DFT results

Formula & System & Theory & Remark & Sc 2p core-level binding energy shift relative to substitutional Sc on the Hf site in charge state -1 [eV] \\
\hline
monoclinic hafnium oxide & C at the O position next to Sc at the Hf position, charge +3, on the O site with 3 Hf at 2.04 to 2.14 Å, atom: Sc with 6 O at 2.00 to 2.31 Å and 1 C at 2.39 Å, part of the defect & HSE06 ΔSCF on r2SCAN geometries & such values missed their lab check, which had only other elements & 1.21 \\